DFT results

Q: What does r²SCAN give for Li4TeO5 [P-1]?
A: The electrons per atom (filled shells, Te 5s) is 0.7, the band centre from the valence band top (filled shells, Te 5s) is -8.89 eV, the electrons per atom (filled shells, Te 5p) is 1.3, the band centre from the valence band top (filled shells, Te 5p) is -4.97 eV, the electrons per atom (filled shells, O 2p) is 5.2 and the band centre from the valence band top (filled shells, O 2p) is -1.95 eV.

Task: estimate the r²SCAN result for Mg2TaPt3Sb3 [Cc].
Answer: electrons per atom (filled shells, Sb 5p) 3.9 and band centre from the valence band top (filled shells, Sb 5p) -4.10 eV

Q: What does r²SCAN give for ScMg2Au [F-43m]?
A: The electrons per atom (filled shells, Sc 3d) is 2.3, the band centre from the Fermi level (filled shells, Sc 3d) is -1.46 eV, the electrons per atom (filled shells, Au 5d) is 9.6 and the band centre from the Fermi level (filled shells, Au 5d) is -4.94 eV.

Q: What does r²SCAN give for Sc3TiCo2 [Cmcm]?
A: The electrons per atom (filled shells, Sc 3d) is 1.9, the band centre from the Fermi level (filled shells, Sc 3d) is -1.56 eV, the electrons per atom (filled shells, Ti 3d) is 2.9, the band centre from the Fermi level (filled shells, Ti 3d) is -1.63 eV, the electrons per atom (filled shells, Co 3d) is 8.0 and the band centre from the Fermi level (filled shells, Co 3d) is -1.87 eV.

Q: What does r²SCAN give for Rb2HgF5 [C2/c]?
A: The electrons per atom (filled shells, Rb 4p) is 6.0, the band centre from the valence band top (filled shells, Rb 4p) is -8.27 eV, the electrons per atom (filled shells, Hg 5d) is 9.5, the band centre from the valence band top (filled shells, Hg 5d) is -5.27 eV, the electrons per atom (filled shells, F 2p) is 5.7 and the band centre from the valence band top (filled shells, F 2p) is -2.48 eV.

Task: estimate the r²SCAN result for Nd2Ni2Cd [P4/mbm].
Answer: electrons per atom (filled shells, Nd 5d) 2.5, band centre from the Fermi level (filled shells, Nd 5d) -2.02 eV, electrons per atom (filled shells, Ni 3d) 8.9, band centre from the Fermi level (filled shells, Ni 3d) -1.67 eV, electrons per atom (filled shells, Cd 4d) 9.9 and band centre from the Fermi level (filled shells, Cd 4d) -8.90 eV

Q: What does r²SCAN give for Ca5CuGa4 [P4/mmm]?
A: The electrons per atom (filled shells, Cu 3d) is 9.9, the band centre from the Fermi level (filled shells, Cu 3d) is -2.60 eV, the electrons per atom (filled shells, Ga 4s) is 1.6, the band centre from the Fermi level (filled shells, Ga 4s) is -5.87 eV, the electrons per atom (filled shells, Ga 4p) is 2.7 and the band centre from the Fermi level (filled shells, Ga 4p) is -1.49 eV.

Task: estimate the r²SCAN result for KTl3Cr2O8 [P-3m1].
Answer: electrons per atom (filled shells, K 3p) 5.9, band centre from the valence band top (filled shells, K 3p) -11.37 eV, electrons per atom (filled shells, Tl 6s) 1.8, band centre from the valence band top (filled shells, Tl 6s) -2.49 eV, electrons per atom (filled shells, Tl 6p) 0.5 and band centre from the valence band top (filled shells, Tl 6p) -2.69 eV

Task: estimate the r2SCAN+rVV10 result for Bi4MgTe7 [P-3m1].
Answer: electrons per atom (filled shells, Bi 6s) 2.0, band centre from the valence band top (filled shells, Bi 6s) -10.90 eV, electrons per atom (filled shells, Bi 6p) 2.6, electrons per atom (filled shells, Te 5s) 1.9, band centre from the valence band top (filled shells, Te 5s) -10.80 eV and electrons per atom (filled shells, Te 5p) 4.5

Task: estimate the r²SCAN result for TaNbMn [I4mm].
Answer: electrons per atom (filled shells, Ta 5d) 3.9, band centre from the Fermi level (filled shells, Ta 5d) -2.45 eV, electrons per atom (filled shells, Nb 4d) 4.3, band centre from the Fermi level (filled shells, Nb 4d) -2.42 eV, electrons per atom (filled shells, Mn 3d) 5.9 and band centre from the Fermi level (filled shells, Mn 3d) -1.87 eV

Task: estimate the r2SCAN+rVV10 result for β-glycine (aminoacetic acid).
Answer: electrons per atom (filled shells, N 2p) 3.8 and band centre from the valence band top (filled shells, N 2p) -6.71 eV

Task: estimate the r2SCAN+rVV10 result for Rb4IBr3 [Cmmm].
Answer: electrons per atom (filled shells, Rb 4p) 6.0, band centre from the valence band top (filled shells, Rb 4p) -9.17 eV, electrons per atom (filled shells, I 5p) 5.7, band centre from the valence band top (filled shells, I 5p) -0.33 eV, electrons per atom (filled shells, Br 4p) 5.8 and band centre from the valence band top (filled shells, Br 4p) -0.80 eV